formula  symmetry  case  functional  remark  net spin magnetisation per cell [Bohr magnetons]  largest on-site spin moment [Bohr magnetons]
CdIn₂O₄  I4₁/amd  nickel replacing cadmium, 1 in every 4 substituted  r2SCAN meta-GGA  doubtful: the run may have ended in a false, metastable or unconverged electronic or spin state  2.074  1.683